First-principles data

Calculations on NaLi2Sb (Fm-3m, #225) with PBEsol yield a shear modulus (Hill average) of 24.88 GPa, a Young's modulus (Hill average) of 58.78 GPa, an elastic constant C11 of 52.42 GPa, an elastic constant C12 of 19.92 GPa and an elastic constant C44 of 33.10 GPa. With PBEsol, we obtain for Al2BAs3 (P3m1, #156) a shear modulus (Hill average) of 47.03 GPa, a Young's modulus (Hill average) of 118.5 GPa, an elastic constant C11 of 142.3 GPa, an elastic constant C12 of 45.00 GPa and an elastic constant C13 of 44.36 GPa.